Computed values

Within GGA-PBEsol, the Zn_Ge defect in Sc4Ir7Ge6 (scandium iridium germanide) (Im-3m, no. 229) (1-in-12 replacement) is found to have a density of states within about 0.4 eV of the Fermi level of 0.438 states/eV per atom.